Computed values

When KCuBi2O2Se2 in P-4m2, No. 115 is calculated with AM05, the electron effective mass m* is 0.13 m₀. We ran HSE06 on Lu3Ga2Al2N7 in R3m, No. 160 and found that its electron effective mass m* is 0.34 m₀. We ran HSE06+D3(BJ) on C5H8N4O4 in Cc and found that its electron effective mass m* is 4.39 m₀. We ran PBEsol on NaHCl2 in Pnnm, No. 58 (+4.5% uniaxial strain along [010], other dimensions held) and found that its electron effective mass m* is 0.42 m₀. We ran LDA on BaZrO3 in P21/m, No. 11 and found that its electron effective mass m* is 0.55 m₀. When La2YIn3Te6 in C2/m, No. 12 is calculated with MVS (remark: doubtful), the electron effective mass m* is 0.67 m₀. When Sn2H4O2SSe in Pc, No. 7 is calculated with r²SCAN, the electron effective mass m* is 0.87 m₀. When CaP4 in P21/c, No. 14 is calculated with HSEsol, the electron effective mass m* is 0.72 m₀. When Ni2SiO4 spinel is calculated with r²SCAN, the electron effective mass m* is 1.27 m₀. When Ga2AlP3 in Cm, No. 8 (+1% biaxial strain in the (010) plane) is calculated with PBEsol+D3(BJ), the electron effective mass m* is 0.28 m₀. We ran PBEsol on Al2SSe2 in Cc, No. 9 (-0.5% uniaxial strain along [001]) and found that its electron effective mass m* is 0.22 m₀. When ZnAlInS2Te2 in C2, No. 5 is calculated with LDA (remark: doubtful), the electron effective mass m* is 0.16 m₀. We ran BEEF-vdW on SiO2 in P212121, No. 19 (+2% biaxial strain in the (010) plane) and found that its electron effective mass m* is 0.56 m₀. Measurements on SiO2 (amorphous) find an electron mass of 0.5 m_e (film, tunnelling effective mass, thermally grown thin oxide, Fowler-Nordheim tunnelling). When SeO2 in Pmc21 (-2% biaxial strain in the (010) plane) is calculated with LDA, the electron effective mass m* is 1.13 m₀. We ran r²SCAN+D3(BJ) on Cd2SO4 in P2/c, No. 13 and found that its electron effective mass m* is 0.37 m₀. When C14H12F4At2N2 in P21/c, No. 14 is calculated with optB88-vdW (remark: doubtful), the electron effective mass m* is 2.80 m₀.